Simulation summary

compound & case & theory & remark & result \\
\hline
zinc on the aluminum site near the interface of a-Al$_{2}$O$_{3}$ on a-InGa$_{3}$Zn$_{2}$O$_{8}$ & d = 2.0 Å from interface 2 into a-Al$_{2}$O$_{3}$, local coordination 4 × O & TASK & one site in one model; involves a charge at which the stack's own anions bond to each other; not converged with the cell's size; the same calculation in HSE06 missed its lab check & transition level above valence band of amorphous InGa3Zn2O8 (+1/-1) 0.38 eV \\
O vacancy with added N near the amorphous HfO$_{2}$/amorphous InGa$_{3}$Zn$_{2}$O$_{8}$ interface & 1.0 Å from interface 1 on the amorphous HfO$_{2}$ side & HSE06 & one site in one model; the defect moves or rebonds away from this site; includes a wider rearrangement of the stack; this method missed its lab check & transition level above valence band of amorphous InGa3Zn2O8 (+5/+4) 2.11 eV; transition level above valence band of amorphous InGa3Zn2O8 (+4/-1) 2.51 eV \\